DFT results

According to ωB97X-D3(BJ), gaseous RhCp(CO)(thf)⁺ (doublet, cation of: carbonyl(cyclopentadienyl)(tetrahydrofuran)rhodium) has a shortest Rh-C distance (center to ligand) of 1.932 Å, a longest Rh-C distance (center to ligand) of 2.251 Å, a Rh-O distance (center to ligand) of 2.091 Å, a C-Rh-Cp angle of 128 degrees, a C-Rh-O angle of 96 degrees and a Cp-Rh-O angle of 136 degrees.